DFT results

When the (201) surface plane of SeO2 [P42/mbc] (slab: large) is calculated with the study of adsorption in HSE06 (starting from r²SCAN+rVV10's structures), the adsorption energy E_ads of H at the HSE06 level is -0.50 eV.
When Al12Ir2Ni9CoLa12 [Pm] is calculated with r²SCAN+rVV10, the compression modulus is 86 GPa.
We ran r2SCAN meta-GGA on the (110) surface plane of V3Al2Ag3O12 [Ia-3d] and found that its γ_surf is 0.8 J/m2.
When the (102) surface plane of AlRe4V3 [I4/mmm] is calculated with r2SCAN meta-GGA, the WF is 4.4 eV.
In experiments on GaN (2H, P63mc), the band gap is 3.44 eV (direct). In experiments on GaN (hexagonal, P63mc), the band gap is 3.5 eV (0 K). We ran HSE06 hybrid DFT on GaN [P42/mnm] and found that its computed smallest valence-to-conduction band separation at the same k-point is 3.19 eV and its computed SOC-corrected band gap is 3.19 eV.
When the (100) surface of Ta2FeOsAl2 [P21/m] is calculated with r2SCAN meta-GGA, the WF is 4.4 eV.
We ran RPBE on BaTaO3 [Pm-3m] (slab: large) and found that its E_ads(H) from RPBE is -1.45 eV.
When Nb3HfGe4Sb3Te [P4mm] is calculated with DFT (PBEsol), the average volume per atom is 19 Å^3/atom.